First-principles data

r2SCAN+rVV10 run on trigonal Cs₂P₂Pd₃ (P-3m1) finished: magnetic moment per atom = 0.00 Bohr magnetons per atom
r2SCAN+rVV10 run on trigonal BiCaHgO₃ (P-3m1) finished: magnetic moment per atom = 0.00 Bohr magnetons per atom
r²SCAN run on RuBe2Si (Fm-3m) finished: magnetic moment per atom = 0.00 Bohr magnetons per atom
r²SCAN run on orthorhombic Al₄HoTh (Immm) (remark: 4f moments left out) finished: magnetic moment per atom = 0.00 Bohr magnetons per atom
r²SCAN run on hexagonal CLuMo₂N₂ (P6₃/mmc) finished: magnetic moment per atom = 0.00 Bohr magnetons per atom
r2SCAN+U run on orthorhombic CrO₃ (chromium(VI) oxide) (Ama2) finished: magnetic moment per atom = 0.00 Bohr magnetons per atom
r²SCAN run on Ba3Dy4O9 (R3) (remark: 4f moments left out) finished: magnetic moment per atom = 0.00 Bohr magnetons per atom
r2SCAN+rVV10 run on monoclinic Ac₃SbSe₃ (C2) finished: magnetic moment per atom = 0.00 Bohr magnetons per atom
r2SCAN+rVV10 run on tetragonal Bi₂OSr₄ (I4/mmm) finished: magnetic moment per atom = 0.00 Bohr magnetons per atom
r²SCAN run on tetragonal Be₄N₄Sr₃Te (P4/nbm) finished: magnetic moment per atom = 0.00 Bohr magnetons per atom
r²SCAN run on Ba2ScO2(BO3) (Ima2) finished: magnetic moment per atom = 0.00 Bohr magnetons per atom
r²SCAN run on orthorhombic Ba₃CaNd₈O₂₀Pd₄ (Pnc2) (remark: 4f moments left out) finished: magnetic moment per atom = 0.00 Bohr magnetons per atom